Calculated properties

an isolated pair of neutral P and Re atoms, lowest electronic state found, spin-unrestricted; scalar-relativistic Hartree-Fock (remark: unlike r2SCAN's); net number of unpaired spins (0.4 Å apart) 2; net number of unpaired spins (0.6 Å apart) 2; net number of unpaired spins (0.9 Å apart) 2; net number of unpaired spins (1.4 Å apart) 2; net number of unpaired spins (1.5 Å apart) 2; net number of unpaired spins (1.6 Å apart) 2
Si(001) 2×1 surface with the first layer replaced by Ge, without co-adsorbates, reaction BCl* → B* + Cl* (decomposition of an adsorbed fragment; the group's Cl moves to a surface Ge atom that is three or more bonds from its site) bridging neighbouring atoms of two dimers in one row (Ge and Ge), 2.36 nm² surface cell; HSE06-D3(BJ)//r2SCAN+rVV10 (remark: not checked against measurements; the surface rearranged as it relaxed); reaction energy 1.06 eV; reaction energy (to the product, at the best site found) 0.80 eV